First-principles data

Crystal	Case	Functional	Remark	Core-level Ru 3d5/2 binding energy (from the Fermi level, calibrated to one measured line) [eV]	Core-level Ru 3d5/2 binding-energy shift (relative to the substrate's own line) [eV]
clean Ru(0001) surface	surface Ru atom (bonded to 9 Ru, and to N of the adsorbate; 0.1 Å above the adsorbate-free surface's top heavy atom) beside intact adsorbed NEt3, adsorbed at an areal density of 0.99/nm²	RPBE ΔSCF on r2SCAN+rVV10 geometries	its lab check passed, but had no case like this	279.75	-0.24